{"compound": "ScHf2Ga9", "space_group": "P4/mmm", "method": "r²SCAN", "total DOS at the Fermi energy calculated with SOC [per eV per atom]": 0.29}
{"compound": "Hf2TiPd2Al5", "space_group": "P4/mbm", "method": "r²SCAN", "total DOS at the Fermi energy calculated with SOC [per eV per atom]": 0.45}
{"compound": "Zr5RuSb3", "space_group": "P63/mcm", "method": "r²SCAN", "total DOS at the Fermi energy calculated with SOC [per eV per atom]": 0.94}
{"compound": "ZrTa5Mo6", "space_group": "Immm", "method": "r²SCAN", "total DOS at the Fermi energy calculated with SOC [per eV per atom]": 0.80}
{"compound": "SrRhSn", "space_group": "P4/nmm", "method": "r²SCAN+rVV10", "total DOS at the Fermi energy calculated with SOC [per eV per atom]": 0.66}
{"compound": "La2In3Sn3", "space_group": "Pmmm", "method": "r²SCAN", "total DOS at the Fermi energy calculated with SOC [per eV per atom]": 0.49}
{"compound": "Ta2Rh5Al", "space_group": "Pbam", "method": "r²SCAN", "total DOS at the Fermi energy calculated with SOC [per eV per atom]": 0.13, "E_coh (SOC) [eV/atom]": 6.41}
{"compound": "Th7Ru3", "space_group": "P63mc", "method": "r²SCAN", "total DOS at the Fermi energy calculated with SOC [per eV per atom]": 0.88}